HSE06 run on BeCu2GeO4 in I-4, no. 82 finished: cell volume per atom = 10.3 Å3/atom
PET-OMat-S (machine-learned potential) run on CaMgCo2Si2 in P-3m1, no. 164 finished: cell volume per atom = 16.3 Å3/atom